Within r²SCAN, (111) cleavage with Ni replacing Au atoms at the fracture plane in gold (space group Fm3̄m) (3.39 Ni per nm² or 1 per 4 primitive cells of the plane, neutral cell, cut between atomic planes 2.38 Å apart, with Ni in the crystal before cleaving) is found to have a partial charge on nickel from Bader analysis of 0.36 e, a nearest Ni–Au separation of 2.803 Å and an expansion perpendicular to the sheet of -0.18 Å. Within r²SCAN, an extra Ni atom in porous organosilicate glass (SiCOH) with two methyl groups to three Si (charge +1, mean over cells) (remark: the glass is a bond-switching model) is found to have an atoms-in-molecules charge of Ni at the migration TS of 0.72 e, a total spin magnetic moment at the top of the migration barrier of 1 μB, a d_NN(Ni) at the migration transition state of 1.77 Å and a transition-state strain energy of the glass matrix for migration of 0.81 eV. Within r²SCAN, one Ni interstitial in organosilicate glass (SiCOH) with one CH3 per Si (charge -1, mean over cells' lowest sites) (remark: the glass is a bond-switching model) is found to have an atoms-in-molecules (AIM) charge on Ni of 0.19 e and a total magnetization of 1 μB. Interstitial Ni in MoC (space group P-6m2) was studied in r²SCAN, where its partial charge on nickel from Bader analysis equals -0.18 e, its Ni magnetic moment equals 0 μB, its Ω_rel equals 13.1 Å³, its nearest Ni–C separation equals 1.83 Å and its nearest Ni–Mo separation equals 2.32 Å. Within r²SCAN, Ni replacing Zr at the metal-centered coherent twin boundary (cations on the twin plane), (111), in zirconium nitride (space group Fm3̄m) is found to have a nickel Bader net charge at the nearest site to the fault plane of 0.31 e, a distance between nickel and its closest atom, for Ni on the site nearest the fault plane of 2.032 Å, a Bader charge on Ni in the bulk-like region far from the fault of 0.36 e, a shortest interatomic distance to Ni at a site far from the fault of 2.001 Å and a ΔV_rel at a site remote from the fault plane of -0.7 Å³.